Simulation summary

| compound | space group | case | theory | remark | result | experiment |
|---|---|---|---|---|---|---|
| iron palladium | Fddd | - | LAK | - | electronic DOS in a window of about ±0.4 eV centered on the Fermi energy 0.776 states/eV per atom; spin polarization ratio near the Fermi energy -71.84 %; max. atomic spin moment m$_{s}$ 3.294 μB | FePd (P4/mmm): ordered moment = 2.9 μB (for Fe, neutron diffraction) |
| MgLaAg2Hg2 | P-3m1 | - | HSE06 hybrid DFT | - | lowest zone-center optical phonon frequency (negative if imaginary) 32.75 cm-1 | - |
| Hf$_{5}$S$_{3}$Se$_{5}$Te$_{2}$ | P3m1 | +3% biaxial strain in the (0001) plane | HSE06+D3(BJ) | - | computed lowest direct bandgap 0.923 eV | - |
| La$_{2}$Cr$_{2}$O$_{3}$Se$_{2}$ | I4/mmm | - | DFT (PBEsol) | not the ground state | electronic DOS in a window of about ±0.2 eV centered on the Fermi energy 0.527 states/eV per atom; spin polarization ratio near the Fermi energy 10.21 %; elastic constant C$_{11}$ -703.6 GPa; elastic constant C$_{12}$ -790.1 GPa; elastic constant C$_{13}$ -368.9 GPa; elastic constant C$_{33}$ -116.2 GPa | - |
| BaSrAu$_{2}$Ga$_{2}$Sn$_{4}$ | Amm2 | - | DFT (PBEsol) | - | atomic volume 25 Å³/atom | - |
| Al$_{5}$C$_{3}$N | P6$_{3}$mc | - | evGW0@r2SCAN | - | computed lowest direct bandgap 2.564 eV | - |
| ZnAsP | C2 | - | r2SCAN meta-GGA | - | atomic volume 20 Å³/atom | - |
| Zr2N2Te | P63/mmc | +2% biaxial strain in the (0001) plane, other dimensions held | PET-MAD-S 1.6 (machine-learned potential) | without LO-TO splitting | highest optical phonon frequency at Γ 623 cm-1 | - |
| intermetallic Nb$_{2}$CoIr | P4/mmm | - | r2SCAN meta-GGA | - | electronic DOS in a window of about ±0.4 eV centered on the Fermi energy 0.928 states/eV per atom; highest Γ-point phonon frequency of the simulation cell 266.2 cm-1; mixing energy relative to NbIr and NbCo in the P4/mmm structure 3.013 meV/atom | - |
| Na$_{2}$CuPS$_{4}$ | I$\bar{4}$ | - | DFT (PBEsol) | doubtful | CBM effective mass 0.31 m₀ | - |
| Nb4CuAgAl6 | C2/m | - | MACE-MPA-0 (machine-learned potential) | - | atomic volume 16 Å³/atom | - |
| Sr$_{4}$GeSe$_{5}$ | I4 | - | HSEsol | doubtful | CBM effective mass 0.40 m₀ | - |